DFT results

Crystal & Space group & Case & Functional & Electron work function [eV] \\
\hline
MoGeSi & Pmn21 & (100) surface, 3.4 Å film & r2SCAN & 4.54 \\